First-principles data

## HfSnSi$_2$O$_8$ [#119], -1% (110) biaxial strain
PBEsol results
lattice constant a: 6.548 Å
lattice constant c: 5.945 Å
density: 6.273 g/cm³
mean distance to the nearest neighbour: 1.706 Å
shortest distance from Hf to its first shell of neighbours: 2.095 Å
longest distance from Hf to its first shell of neighbours: 2.226 Å

## MnFeAl$_{12}$ [#38]
PBE results
lattice constant a: 8.816 Å
lattice constant b: 7.474 Å
lattice constant c: 6.459 Å

## Co$_3$Cu$_2$ [#71], -1.6% [100] uniaxial strain
LDA results
lattice constant a: 2.396 Å
lattice constant b: 3.551 Å
lattice constant c: 12.11 Å
density: 9.794 g/cm³
mean distance to the nearest neighbour: 2.396 Å
shortest distance from Cu to its first shell of neighbours: 2.396 Å

## Hf$_9$MnO$_{20}$ [#12]
PBE+U results
lattice constant a: 14.50 Å
lattice constant b: 6.820 Å
lattice constant c: 7.537 Å
β of the conventional cell: 93.00 °

## Fe$_6$Co$_2$PtNi$_3$ [#6]
PBE results
lattice constant a: 5.764 Å
lattice constant b: 3.573 Å
lattice constant c: 7.225 Å
density: 9.674 g/cm³
mean distance to the nearest neighbour: 2.498 Å
β of the conventional cell: 108.1 °

## Sr2TiRuO6 [P4/mmm]
PBE results
lattice constant a: 5.613 Å
lattice constant c: 3.889 Å
density: 5.693 g/cm³
mean distance to the nearest neighbour: 2.120 Å
shortest distance from O to its first shell of neighbours: 1.945 Å
longest distance from O to its first shell of neighbours: 2.004 Å

## MnFeAl$_2$Sn$_2$ [#115], -3.6% (001) biaxial strain
PBEsol results
lattice constant a: 3.932 Å
lattice constant c: 6.115 Å
density: 7.066 g/cm³
mean distance to the nearest neighbour: 2.555 Å
shortest distance from Sn to its first shell of neighbours: 2.684 Å
longest distance from Sn to its first shell of neighbours: 3.357 Å

## TaSiC$_2$ [#186]
PBEsol results
lattice constant a: 3.191 Å
lattice constant c: 11.05 Å
density: 7.941 g/cm³
mean distance to the nearest neighbour: 1.957 Å

## La$_2$IrSn$_4$ [#38]
PBEsol results
lattice constant a: 4.559 Å
lattice constant b: 4.588 Å
lattice constant c: 17.43 Å
density: 8.608 g/cm³
mean distance to the nearest neighbour: 2.859 Å
shortest distance from Sn to its first shell of neighbours: 2.560 Å

## Sb$_4$NI [#156]
rev-vdW-DF2 results
lattice constant a: 3.880 Å
lattice constant c: 24.15 Å
density: 6.622 g/cm³
mean distance to the nearest neighbour: 2.790 Å

## alpha-WB
r2SCAN results
lattice constant a: 3.132 Å
lattice constant c: 16.91 Å
density: 15.59 g/cm³
mean distance to the nearest neighbour: 2.104 Å
shortest distance from B to its first shell of neighbours: 1.889 Å
longest distance from B to its first shell of neighbours: 1.889 Å
experiment: a = 3.115, c = 16.93 Å (α, MoB type), density 16 g/cm³ (α, tetragonal, theoretical density)

## In$_4$As$_3$Sb [#156]
PBE results
lattice constant a: 4.446 Å
lattice constant c: 14.62 Å
density: 5.347 g/cm³
mean distance to the nearest neighbour: 2.704 Å

## CuZnO2 [P4/nmm]
PBEsol results
lattice constant a: 3.865 Å
lattice constant c: 6.739 Å
density: 5.310 g/cm³
mean distance to the nearest neighbour: 1.961 Å

## Ni21B6Pb2 [Fm-3m]
PBE results
lattice constant a: 10.64 Å

## BiSbSeTe2 [C2/m]
PBE+D3(BJ) results
lattice constant a: 19.85 Å
lattice constant b: 4.242 Å
lattice constant c: 7.360 Å
density: 7.180 g/cm³
mean distance to the nearest neighbour: 3.003 Å
β of the conventional cell: 97.04 °

## Ga$_2$AsSb [#26], +2% [100] uniaxial strain
PBE results
lattice constant a: 4.307 Å
lattice constant b: 7.256 Å
lattice constant c: 6.931 Å
density: 5.153 g/cm³
mean distance to the nearest neighbour: 2.553 Å
shortest distance from As to its first shell of neighbours: 2.494 Å